transition-state theory on HSE06-D3(BJ)//r²SCAN+rVV10 run on amorphous Al2O3 surface with an OH density of 7.2 nm⁻², reaction Mo(CO)6 → Mo(CO)5* + CO at a full inhibitor layer of pivalic acid (bound by tBuCOOH + OH* → C5H9O2* + H2O; 3.6 per nm²), less one molecule per cell,, 1.11 nm² cell, gas at 10 Pa (remark: not checked against measurements; one patch of a glass that a learned potential made; the slab has a lower form; with estimated vibrations) finished: log10 of the net rate per site in s⁻¹ at 150 °C, ignoring competing reactions = -20.5, log10 of the net rate per site in s⁻¹ at 250 °C, ignoring competing reactions = -16.6, log10 of the net rate per site in s⁻¹ at 350 °C, ignoring competing reactions = -14.0